Calculated properties

Sb substituting for Hg (site 2 of 3) in HgZnS2 (space group P3m1) (1 in 9) was studied in LDA (remark: doubtful: it includes the strain energy of another functional's geometry), where its substitution energy E<sub>sub</sub> equals 1.4 eV. Within PBE, substitutional antimony on the tungsten site (Sb<sub>W</sub>) in MoSe<sub>2</sub>Te<sub>2</sub>W (space group P3m1) (1-in-4 replacement) (remark: doubtful: it includes the strain energy of another functional's geometry) is found to have a substitution energy E<sub>sub</sub> of 3.4 eV. Within r²SCAN, substitutional gold on the rhodium site (Au<sub>Rh</sub>) in Al<sub>3</sub>Rh (space group P4/mmm) (1-in-8 replacement) (remark: doubtful: it includes the strain energy of another functional's geometry) is found to have a substitution energy E<sub>sub</sub> of 1.6 eV. Within PBE, substitutional phosphorus on the sulfur site (P<sub>S</sub>) (site 2 of 2) in Pt<sub>2</sub>S<sub>2</sub>SeTe (space group P3m1) (1-in-8 replacement) (remark: doubtful: it includes the strain energy of another functional's geometry) is found to have a substitution energy E<sub>sub</sub> of 0.1 eV.